MoHCp(CO) adsorbed on Mo(110) was studied in RPBE//rev-vdW-DF2 (remark: the same calculation in rev-vdW-DF2 missed its lab check), where its E_form using solid Mo and CH4, H2O and H2 gases as references equals 6.05 eV.
Ru(0001) with adsorbed CH3CH2C(O)CHCHCHC was studied in r2SCAN+rVV10//rev-vdW-DF2 (remark: the same calculation in rev-vdW-DF2 missed its lab check), where its formation energy w.r.t. CH4(g) + H2O(g) + H2(g) equals 5.60 eV.
Within HSE06, missing oxygen atom in an amorphous InGaZnO4 network quenched at 3 K/ps (mean over 3 sites with 3 In around the O site, Fermi level at the conduction band minimum, against ½O2) (remark: a learned potential made the glass; not checked against measurements) is found to have an energy required to form the defect in charge state +2 of 3.47 eV.